Relaxed structures from a DFT study of interstitial Cu at the perfect screw dislocation in ZnSe (F-43m)

They can include metastable forms and reference structures, such as a clean host or a free molecule. Learned potentials proposed many of the starting structures, and made any amorphous part.

The defect in the dipole's cell (CuSe288Zn288, charge -1), relaxed in r2SCAN:
577
Lattice="21.2817 -19.6264 2.0022 20.5827 19.6264 -2.0039 0 0 16.0278" pbc="T T T"
Zn 30.057 10.248 -0.964
Se 13.794 9.333 -0.806
Se 27.719 9.496 -0.764
Zn 13.811 6.879 -0.695
Se 25.427 6.178 -0.571
Se 20.76 9.393 -0.567
Zn 16.108 10.157 -0.646
Zn 23.069 10.234 -0.599
Se 16.101 12.609 -0.635
Zn 25.371 13.528 -0.628
Se 18.463 6.092 -0.529
Zn 20.771 6.936 -0.503
Se 23.061 12.691 -0.543
Zn 18.405 13.448 -0.529
Se 18.382 15.899 -0.383
Zn 20.677 16.748 -0.354
Se 23.173 2.853 -0.288
Zn 18.494 3.636 -0.347
Se 20.597 19.196 -0.086
Zn 33.626 0.281 -0.002
Se 21 -0.419 0.063
Zn 16.346 0.346 0.05
Zn 23.335 0.393 0.145
Se 14.081 -0.508 0.158
Zn 29.743 0.544 0.226
Zn 21.044 -2.863 0.329
Se 5.659 2.92 0.304
Se 25.635 -3.699 0.417
Zn 35.894 3.595 0.445
Zn 14.106 -2.927 0.536
Zn 27.952 -2.92 0.469
Zn 7.931 3.796 0.576
Se 33.598 2.754 0.664
Se 7.964 6.221 0.71
Se 30.402 -6.948 0.811
Zn 11.802 -6.159 0.908
Se 11.797 -3.722 0.937
Zn 31.264 6.983 0.892
Se 10.299 9.383 0.956
Se 31.239 9.438 1.006
Zn 32.734 -6.175 1.082
Se 32.74 -3.739 1.066
Zn 10.313 6.932 1.057
Se 9.465 -6.921 1.158
Se 28.913 6.329 1.205
Zn 12.628 10.164 1.17
Se 12.68 2.724 1.312
Zn 28.961 3.91 1.303
Se 14.972 6.047 1.34
Zn 26.552 10.283 1.268
Zn 7.097 -2.852 1.429
Zn 24.255 6.978 1.433
Se 17.276 9.346 1.37
Se 24.244 9.437 1.394
Zn 19.585 10.188 1.433
Se 26.551 12.738 1.352
Zn 14.928 13.425 1.358
Se 4.768 -3.639 1.541
Zn 35.03 -2.917 1.477
Zn 14.985 3.58 1.519
Se 21.946 6.14 1.505
Zn 17.284 6.888 1.453
Se 19.578 12.644 1.47
Zn 21.883 13.486 1.474
Se 26.707 2.94 1.59
Se 21.858 15.941 1.627
Se 19.683 2.834 1.68
Zn 21.988 3.684 1.675
Se 35.03 -0.488 1.85
Se 6.887 -0.375 1.815
Zn 2.289 0.437 1.913
Zn 37.29 0.367 1.924
Zn 27.593 0.635 1.874
Zn 19.799 0.387 2.015
Se 17.516 -0.467 2.072
Se 24.642 -0.314 2.093
Zn 12.786 0.287 2.069
Zn 8.997 0.632 2.232
Se 20.021 -16.792 2.272
Zn 22.308 -15.932 2.258
Se 22.236 -3.664 2.343
Zn 4.484 3.743 2.321
Se 22.288 -13.485 2.439
Zn 17.573 -2.91 2.356
Zn 24.528 -2.72 2.373
Se 37.13 2.8 2.39
Zn 17.629 -12.726 2.507
Zn 24.588 -12.635 2.5
Zn 19.935 -9.423 2.529
Se 19.937 -6.971 2.505
Zn 22.244 -6.111 2.49
Se 15.277 -3.751 2.531
Se 15.324 -13.561 2.627
Se 17.629 -10.27 2.602
Se 24.589 -10.188 2.556
Se 26.9 -6.907 2.609
Zn 15.29 -6.192 2.632
Se 29.211 -3.628 2.577
Zn 29.974 0.889 2.603
Se 9.141 3.005 2.604
Zn 26.902 -9.351 2.684
Zn 32.508 3.712 2.743
Zn 12.985 -9.428 2.807
Zn 29.223 -6.083 2.763
Se 12.972 -6.982 2.882
Se 32.45 6.167 2.856
Zn 31.563 -2.936 3.032
Zn 10.647 -2.845 2.97
Zn 30.056 10.247 3.047
Se 33.901 -7.017 3.116
Se 11.48 6.081 3.107
Zn 8.299 -6.087 3.202
Se 31.813 -0.54 3.222
Se 10.774 -0.446 3.231
Zn 11.526 3.624 3.219
Zn 27.714 7.037 3.243
Se 13.793 9.332 3.201
Se 30.16 3.206 3.319
Zn 13.81 6.879 3.311
Se 27.72 9.487 3.254
Se 8.301 -3.623 3.374
Se 25.425 6.159 3.425
Se 20.759 9.392 3.438
Zn 16.107 10.156 3.359
Zn 23.068 10.232 3.404
Se 16.101 12.607 3.368
Zn 25.37 13.527 3.38
Se 36.197 -3.755 3.485
Se 18.462 6.093 3.475
Zn 20.77 6.935 3.498
Se 23.061 12.69 3.463
Zn 18.404 13.448 3.475
Zn 38.49 -2.91 3.634
Zn 3.577 -2.845 3.578
Se 16.192 2.782 3.574
Zn 18.492 3.637 3.648
Zn 25.456 3.686 3.56
Se 18.384 15.899 3.621
Se 23.152 2.867 3.69
Zn 20.679 16.748 3.653
Se 38.435 -0.464 3.92
Se 3.457 -0.393 3.883
Zn 23.271 0.395 3.923
Zn 40.712 0.394 3.949
Zn 5.713 0.499 3.867
Se 20.6 19.197 3.921
Se 20.966 -0.425 4.037
Zn 33.905 0.338 3.977
Zn 16.346 0.346 4.052
Se 23.484 -16.749 4.241
Se 14.08 -0.507 4.164
Zn 18.837 -15.974 4.307
Zn 21.044 -2.868 4.313
Se 28.099 -0.38 4.339
Se 5.659 2.92 4.312
Se 18.744 -3.719 4.37
Se 25.72 -3.627 4.41
Se 18.814 -13.523 4.49
Se 25.761 -13.443 4.504
Zn 21.115 -12.676 4.453
Se 21.111 -10.225 4.528
Se 23.418 -6.926 4.505
Zn 18.766 -6.165 4.505
Zn 14.106 -2.926 4.542
Zn 35.945 3.614 4.456
Zn 16.471 -9.446 4.621
Zn 23.418 -9.376 4.55
Se 16.46 -7 4.626
Zn 25.728 -6.073 4.582
Zn 28.049 -2.83 4.56
Se 33.654 2.76 4.648
Zn 7.931 3.794 4.584
Zn 14.185 -12.695 4.662
Zn 28.066 -12.607 4.695
Se 28.071 -10.168 4.708
Se 7.963 6.22 4.718
Se 14.157 -10.246 4.785
Se 30.395 -6.952 4.811
Zn 30.406 -9.401 4.922
Zn 11.802 -6.159 4.917
Se 11.797 -3.721 4.946
Zn 31.236 6.949 4.901
Se 10.296 9.381 4.963
Se 31.225 9.408 5.016
Zn 32.735 -6.205 5.101
Se 32.73 -3.774 5.098
Cu 30.365 -0.286 5.084
Zn 10.312 6.93 5.064
Se 9.465 -6.923 5.169
Se 28.886 6.246 5.23
Zn 12.628 10.152 5.182
Se 12.678 2.723 5.317
Zn 28.859 3.803 5.331
Se 14.971 6.046 5.347
Zn 26.548 10.281 5.277
Zn 7.096 -2.853 5.436
Zn 24.251 6.972 5.423
Se 17.275 9.345 5.376
Se 24.241 9.432 5.397
Zn 19.584 10.188 5.438
Se 26.549 12.736 5.36
Zn 14.933 13.412 5.368
Se 4.766 -3.64 5.548
Zn 35.02 -2.948 5.492
Zn 14.983 3.58 5.524
Se 21.943 6.136 5.509
Zn 17.282 6.888 5.458
Se 19.576 12.644 5.476
Zn 21.881 13.485 5.479
Se 26.596 2.895 5.602
Se 21.857 15.94 5.635
Se 19.675 2.834 5.682
Zn 21.976 3.679 5.665
Se 6.884 -0.376 5.822
Se 35.037 -0.519 5.926
Zn 2.292 0.437 5.92
Se 24.342 -0.406 6.044
Zn 19.797 0.391 6.009
Zn 26.595 0.448 6.029
Zn 37.296 0.352 5.97
Se 17.515 -0.469 6.075
Zn 12.78 0.286 6.073
Zn 8.992 0.632 6.239
Se 20.021 -16.79 6.281
Zn 22.309 -15.932 6.266
Se 22.213 -3.685 6.345
Zn 4.483 3.743 6.329
Se 22.287 -13.484 6.447
Zn 17.569 -2.913 6.36
Zn 24.525 -2.843 6.377
Se 37.136 2.789 6.41
Zn 17.641 -12.72 6.518
Zn 24.587 -12.636 6.506
Zn 19.938 -9.427 6.537
Se 19.932 -6.977 6.512
Zn 22.238 -6.131 6.495
Se 15.274 -3.756 6.537
Se 15.335 -13.551 6.636
Se 17.632 -10.267 6.61
Se 24.584 -10.189 6.563
Se 26.891 -6.913 6.616
Zn 15.284 -6.198 6.64
Se 29.22 -3.7 6.63
Se 9.142 3.004 6.612
Zn 26.895 -9.358 6.689
Zn 32.458 3.621 6.73
Zn 12.973 -9.443 6.816
Zn 29.225 -6.146 6.791
Se 12.966 -6.994 6.891
Se 32.404 6.085 6.858
Zn 10.644 -2.846 6.977
Se 33.904 -7.03 7.132
Zn 31.546 -3 7.088
Se 31.634 -0.573 7.112
Se 11.481 6.078 7.114
Zn 30.052 10.237 7.055
Zn 8.296 -6.09 7.21
Se 10.769 -0.447 7.238
Zn 11.528 3.621 7.228
Se 13.794 9.328 7.213
Se 30.063 3.016 7.305
Zn 13.811 6.875 7.322
Zn 27.71 7.029 7.251
Se 27.717 9.477 7.262
Se 8.299 -3.626 7.382
Se 25.41 6.183 7.437
Se 20.757 9.391 7.443
Zn 16.109 10.151 7.37
Zn 23.066 10.231 7.407
Se 16.102 12.602 7.381
Zn 25.368 13.527 7.387
Se 36.204 -3.772 7.493
Zn 29.712 0.668 7.515
Se 18.459 6.091 7.481
Zn 20.766 6.935 7.501
Se 23.059 12.689 7.468
Zn 18.405 13.443 7.485
Zn 38.494 -2.92 7.642
Zn 3.575 -2.845 7.586
Se 16.188 2.779 7.579
Zn 25.418 3.732 7.58
Se 18.383 15.894 7.633
Se 23.129 2.875 7.702
Zn 18.485 3.636 7.654
Zn 20.676 16.745 7.661
Se 38.456 -0.476 7.942
Se 3.455 -0.394 7.892
Zn 5.713 0.497 7.877
Se 20.599 19.192 7.937
Zn 33.781 0.338 7.962
Zn 23.211 0.43 8.021
Zn 40.725 0.392 7.961
Se 20.932 -0.433 8.05
Se 27.713 -0.421 8.117
Zn 16.336 0.343 8.051
Se 23.484 -16.749 8.25
Se 14.073 -0.512 8.167
Zn 18.842 -15.98 8.321
Zn 21.034 -2.879 8.324
Se 5.659 2.918 8.319
Se 18.734 -3.729 8.376
Se 25.691 -3.655 8.433
Se 18.813 -13.529 8.502
Se 25.761 -13.442 8.511
Zn 21.114 -12.681 8.463
Se 21.107 -10.231 8.538
Se 23.407 -6.938 8.515
Zn 18.756 -6.177 8.513
Zn 14.101 -2.931 8.548
Zn 35.912 3.589 8.462
Zn 16.452 -9.466 8.627
Zn 23.414 -9.387 8.561
Se 16.449 -7.017 8.633
Zn 25.719 -6.104 8.598
Zn 28.023 -2.868 8.557
Zn 7.931 3.792 8.591
Zn 14.148 -12.739 8.669
Zn 28.065 -12.607 8.703
Se 28.07 -10.167 8.714
Se 33.603 2.74 8.659
Se 7.964 6.218 8.724
Se 14.136 -10.283 8.791
Se 30.404 -6.965 8.834
Zn 30.408 -9.413 8.938
Zn 11.797 -6.165 8.924
Zn 31.235 6.929 8.913
Se 11.792 -3.728 8.951
Se 10.301 9.373 8.972
Se 31.221 9.389 9.02
Zn 32.741 -6.204 9.113
Se 32.739 -3.773 9.122
Zn 10.315 6.924 9.072
Se 9.462 -6.932 9.176
Se 28.887 6.22 9.231
Zn 12.629 10.159 9.192
Se 12.682 2.721 9.328
Zn 28.848 3.785 9.348
Zn 26.546 10.28 9.283
Zn 7.096 -2.853 9.444
Se 14.974 6.042 9.357
Zn 24.236 6.987 9.441
Se 17.277 9.341 9.387
Se 24.236 9.442 9.406
Zn 19.586 10.183 9.448
Se 26.548 12.735 9.366
Zn 14.932 13.419 9.375
Zn 35.033 -2.928 9.489
Zn 14.988 3.575 9.537
Se 21.933 6.141 9.518
Zn 17.286 6.883 9.47
Se 19.579 12.639 9.484
Zn 21.883 13.482 9.487
Se 4.767 -3.64 9.555
Se 26.572 2.923 9.611
Se 21.859 15.938 9.641
Se 19.661 2.832 9.69
Zn 21.955 3.689 9.686
Se 6.89 -0.376 9.828
Se 35 -0.514 9.894
Zn 2.29 0.435 9.93
Zn 37.259 0.34 9.96
Zn 19.758 0.388 10.018
Se 17.487 -0.478 10.081
Se 24.341 -0.395 10.071
Zn 12.79 0.284 10.085
Zn 26.597 0.502 10.051
Zn 9.001 0.629 10.244
Se 20.023 -16.793 10.295
Zn 22.309 -15.932 10.277
Zn 4.483 3.742 10.336
Se 22.2 -3.689 10.355
Zn 17.558 -2.921 10.367
Zn 24.504 -2.841 10.398
Se 37.111 2.781 10.416
Se 22.288 -13.485 10.456
Zn 17.622 -12.734 10.524
Zn 24.588 -12.635 10.515
Zn 19.927 -9.435 10.544
Se 19.923 -6.984 10.519
Zn 22.23 -6.138 10.506
Se 15.264 -3.765 10.544
Se 15.313 -13.572 10.642
Se 17.62 -10.28 10.617
Se 24.588 -10.188 10.572
Se 26.901 -6.905 10.627
Zn 15.276 -6.207 10.646
Se 29.236 -3.645 10.621
Se 9.144 3.003 10.618
Zn 26.901 -9.352 10.698
Zn 12.966 -9.456 10.822
Zn 29.231 -6.101 10.788
Zn 32.426 3.61 10.784
Se 12.96 -7.007 10.896
Se 31.725 -0.483 10.918
Se 32.401 6.08 10.873
Zn 10.646 -2.849 10.985
Se 33.903 -7.023 11.147
Zn 31.573 -2.874 11.092
Se 11.482 6.079 11.124
Zn 30.053 10.232 11.06
Zn 8.296 -6.092 11.217
Se 10.776 -0.45 11.246
Zn 11.529 3.622 11.236
Se 13.795 9.329 11.219
Se 30.051 3.002 11.323
Zn 13.812 6.876 11.328
Zn 27.711 7.022 11.255
Se 27.718 9.472 11.262
Se 8.3 -3.627 11.389
Se 25.404 6.195 11.444
Zn 16.11 10.154 11.376
Zn 23.065 10.232 11.422
Se 16.103 12.605 11.386
Zn 25.367 13.53 11.392
Se 36.197 -3.765 11.501
Se 18.463 6.087 11.494
Zn 20.77 6.931 11.523
Se 20.758 9.388 11.455
Se 23.059 12.69 11.478
Zn 18.407 13.445 11.491
Zn 3.576 -2.845 11.592
Se 16.196 2.776 11.594
Zn 25.399 3.749 11.605
Se 18.386 15.895 11.636
Zn 38.486 -2.917 11.651
Zn 29.882 0.637 11.737
Se 23.115 2.88 11.709
Zn 18.496 3.631 11.679
Zn 20.679 16.745 11.666
Se 38.425 -0.473 11.945
Se 3.461 -0.394 11.897
Zn 5.717 0.499 11.881
Se 20.602 19.194 11.932
Se 20.891 -0.442 12.05
Se 27.776 -0.397 12.048
Zn 33.699 0.299 12.036
Zn 23.152 0.435 12.027
Zn 40.7 0.388 11.967
Zn 16.351 0.341 12.079
Se 14.083 -0.512 12.182
Se 23.483 -16.751 12.258
Zn 18.82 -15.988 12.327
Zn 21.019 -2.885 12.338
Se 5.661 2.92 12.326
Se 18.722 -3.735 12.383
Se 25.692 -3.647 12.437
Se 18.803 -13.535 12.506
Se 25.761 -13.444 12.518
Zn 21.105 -12.686 12.469
Se 21.103 -10.235 12.543
Se 23.407 -6.938 12.522
Zn 18.747 -6.182 12.52
Zn 35.888 3.584 12.475
Zn 16.446 -9.472 12.635
Zn 23.41 -9.388 12.568
Se 16.442 -7.022 12.64
Zn 25.72 -6.1 12.607
Zn 14.104 -2.932 12.559
Zn 28.021 -2.859 12.562
Zn 7.933 3.795 12.598
Zn 14.141 -12.746 12.681
Zn 28.066 -12.609 12.709
Se 28.072 -10.169 12.72
Se 33.59 2.739 12.698
Se 7.965 6.22 12.731
Se 14.131 -10.288 12.798
Se 30.405 -6.963 12.823
Zn 30.41 -9.409 12.937
Zn 11.799 -6.168 12.931
Zn 31.232 6.934 12.928
Se 11.795 -3.73 12.959
Se 10.298 9.384 12.979
Se 31.223 9.396 13.028
Zn 32.728 -6.171 13.116
Se 32.719 -3.738 13.127
Zn 10.314 6.933 13.079
Se 9.462 -6.935 13.181
Se 28.884 6.232 13.234
Zn 12.628 10.165 13.193
Se 12.681 2.722 13.334
Zn 26.547 10.286 13.283
Zn 7.096 -2.852 13.45
Zn 28.865 3.796 13.382
Se 14.973 6.045 13.363
Se 17.277 9.344 13.393
Se 24.24 9.44 13.416
Se 26.549 12.74 13.369
Zn 14.933 13.424 13.38
Zn 35.017 -2.928 13.497
Zn 14.987 3.578 13.544
Se 21.945 6.132 13.534
Zn 17.285 6.887 13.477
Zn 24.246 6.982 13.466
Zn 19.585 10.187 13.456
Se 19.578 12.643 13.492
Zn 21.883 13.485 13.496
Se 4.767 -3.638 13.562
Se 26.572 2.931 13.597
Se 21.858 15.94 13.649
Se 19.685 2.829 13.713
Zn 21.989 3.674 13.73
Se 6.888 -0.375 13.836
Se 34.969 -0.519 13.93
Zn 2.292 0.437 13.932
Zn 26.512 0.501 13.916
Se 24.276 -0.401 14.047
Zn 37.231 0.342 13.97
Se 17.524 -0.47 14.105
Zn 12.787 0.286 14.091
Zn 19.811 0.386 14.072
Se 20.013 -16.796 14.297
Zn 22.302 -15.937 14.281
Zn 8.997 0.632 14.254
Zn 4.484 3.744 14.341
Se 22.191 -3.692 14.36
Zn 17.568 -2.915 14.383
Zn 24.498 -2.838 14.401
Se 37.109 2.783 14.42
Se 22.283 -13.489 14.46
Zn 17.617 -12.737 14.531
Zn 24.584 -12.639 14.52
Se 19.918 -6.987 14.524
Zn 22.223 -6.138 14.51
Se 17.618 -10.281 14.623
Se 24.585 -10.193 14.577
Zn 19.924 -9.437 14.55
Se 26.898 -6.914 14.632
Se 15.273 -3.76 14.553
Se 29.244 -3.68 14.603
Se 9.143 3.005 14.626
Se 15.31 -13.574 14.651
Zn 26.898 -9.358 14.702
Zn 15.281 -6.203 14.655
Zn 12.969 -9.452 14.831
Zn 29.235 -6.12 14.784
Zn 32.346 3.605 14.807
Se 12.964 -7.002 14.904
Se 32.403 6.087 14.882
Zn 10.647 -2.846 14.99
Se 31.562 -0.408 15.024
Se 33.904 -7.016 15.14
Zn 31.552 -2.798 15.082
Se 11.481 6.081 15.129
Zn 8.297 -6.088 15.221
Zn 11.528 3.624 15.241
Se 10.774 -0.448 15.251
Se 30.022 2.942 15.312
Zn 27.715 7.05 15.251
Se 8.301 -3.624 15.394
Se 36.202 -3.76 15.504
Zn 3.576 -2.844 15.6
Se 16.194 2.781 15.598
Zn 25.463 3.716 15.639
Zn 38.492 -2.917 15.653
Se 27.595 -0.576 15.813
Se 38.448 -0.47 15.93
Se 3.457 -0.393 15.904
Zn 5.714 0.499 15.889
Zn 40.718 0.393 15.964
Se 23.484 -16.75 16.261
Zn 18.818 -15.99 16.332
Se 18.744 -3.722 16.393
Se 18.803 -13.537 16.511
Se 25.762 -13.442 16.524
Zn 21.104 -12.69 16.474
Se 21.097 -10.241 16.549
Se 23.387 -6.957 16.526
Zn 18.759 -6.171 16.529
Zn 16.452 -9.464 16.642
Zn 23.403 -9.401 16.573
Se 16.453 -7.013 16.647
Zn 25.696 -6.13 16.61
Zn 14.139 -12.741 16.688
Zn 28.066 -12.604 16.716
Se 28.073 -10.165 16.728
Se 14.138 -10.281 16.805
Zn 30.408 -9.397 16.948
